Compound; Space group; Method; Density [g/cc]; ΔE vs. competing phases [meV per atom]; Cohesive energy of the solid [eV per atom]
Al3NbO6; P63/mmc; r2SCAN+rVV10; 4.69; 58; 6.63